Formula & Case & Method & Remark & Result \\
\hline
SiF$_4$ on non-crystalline HfO$_2$ with 6.7 F per nm² & coverage 0.84 per nm², intact & r2SCAN+rVV10 & one small patch, and a learned potential made the glass; the surface is metastable, as it has a lower form; a bond of the surface opens & substrate deformation energy E$_{def}$,sub 2.79 eV; molecular deformation energy on adsorption 3.74 eV; interaction energy between the deformed adsorbate and the deformed surface -7.62 eV; non-local van der Waals contribution to the adsorption energy -0.33 eV; adsorption ΔZPE 0.04 eV; maximum adsorbate vibrational wavenumber (harmonic approximation) 1009 cm^-1 \\
SiH(NMe2)3 adsorbed on Si(111), with one Cl on each top Si atom & coverage 0.87 per nm², intact & r2SCAN+rVV10 & the gap nearly closes, so it's sensitive to the cell and method & substrate deformation energy E$_{def}$,sub 0.00 eV; molecular deformation energy on adsorption 0.01 eV; interaction energy between the deformed adsorbate and the deformed surface -0.48 eV; non-local van der Waals contribution to the adsorption energy -0.37 eV \\
Zr(NEtMe)4 adsorbed on β-Si3N4(0001) with 6.0 OH and 6.0 NH per nm² & coverage 0.67 per nm², intact & r2SCAN+rVV10 & the surface is metastable, as it has a lower form; at best metastable, as a reacted form is lower in r2SCAN+rVV10 & substrate deformation energy E$_{def}$,sub 0.26 eV; molecular deformation energy on adsorption 0.17 eV; interaction energy between the deformed adsorbate and the deformed surface -1.36 eV; non-local van der Waals contribution to the adsorption energy -0.66 eV \\
CF$_2$ on P-dimer-terminated InP(100)-(2×2) with an H coverage of one per dimer & coverage 0.72 per nm², intact & r2SCAN+rVV10 & at best metastable, as a reacted form is lower in r2SCAN+rVV10; a bond of the surface opens & substrate deformation energy E$_{def}$,sub 1.39 eV; molecular deformation energy on adsorption 0.29 eV; interaction energy between the deformed adsorbate and the deformed surface -3.26 eV; non-local van der Waals contribution to the adsorption energy -0.16 eV; adsorption ΔZPE 0.07 eV; maximum adsorbate vibrational wavenumber (harmonic approximation) 980 cm^-1 \\
GaMe3 adsorbed on α-cristobalite SiO2(101) with 4.9 Cl per nm² & coverage 0.61 per nm², intact & r2SCAN+rVV10 & at best metastable, as a reacted form is lower in r2SCAN+rVV10 & substrate deformation energy E$_{def}$,sub 0.03 eV; molecular deformation energy on adsorption 0.01 eV; interaction energy between the deformed adsorbate and the deformed surface -0.43 eV; non-local van der Waals contribution to the adsorption energy -0.29 eV \\
O2 adsorbed on fluorinated bixbyite Y2O3(111), with 9.3 F per nm² & coverage 0.52 per nm², intact & r2SCAN+rVV10 & one of several forms of this termination & substrate deformation energy E$_{def}$,sub 0.01 eV; molecular deformation energy on adsorption 0.00 eV; interaction energy between the deformed adsorbate and the deformed surface -0.21 eV; non-local van der Waals contribution to the adsorption energy -0.09 eV; adsorption ΔZPE 0.02 eV; maximum adsorbate vibrational wavenumber (harmonic approximation) 1620 cm^-1 \\
EtOH adsorbed on GaN(10-10), with one F on each top Ga and one H on each top N & coverage 1.01 per nm², intact & r2SCAN+rVV10 & - & substrate deformation energy E$_{def}$,sub 0.09 eV; molecular deformation energy on adsorption 0.02 eV; interaction energy between the deformed adsorbate and the deformed surface -1.03 eV; non-local van der Waals contribution to the adsorption energy -0.24 eV \\